## gaseous TaCl3(OEt), name: trichloro(ethoxo)tantalum
G0W0@ωB97X-D3(BJ)//ωB97X-D3(BJ) results
remark: not checked against measurements
binding energy of occupied level 13, counted from the highest, with levels of like energy grouped: 14.4 eV
binding energy of occupied level 14, counted from the highest, with levels of like energy grouped: 15.6 eV
binding energy of occupied level 15, counted from the highest, with levels of like energy grouped: 17.0 eV
binding energy of occupied level 16, counted from the highest, with levels of like energy grouped: 17.0 eV
binding energy of occupied level 17, counted from the highest, with levels of like energy grouped: 17.1 eV
binding energy of occupied level 18, counted from the highest, with levels of like energy grouped: 21.3 eV

## gaseous Mo(NtBu)2H, name: bis(tert-butylimido)hydridomolybdenum
G0W0@ωB97X-D3(BJ)//ωB97X-D3(BJ) results
remark: not checked against measurements
binding energy of occupied level 13, counted from the highest, with levels of like energy grouped: 13.1 eV
binding energy of occupied level 14, counted from the highest, with levels of like energy grouped: 13.9 eV
binding energy of occupied level 15, counted from the highest, with levels of like energy grouped: 15.1 eV
binding energy of occupied level 16, counted from the highest, with levels of like energy grouped: 15.3 eV
binding energy of occupied level 17, counted from the highest, with levels of like energy grouped: 15.5 eV
binding energy of occupied level 18, counted from the highest, with levels of like energy grouped: 17.6 eV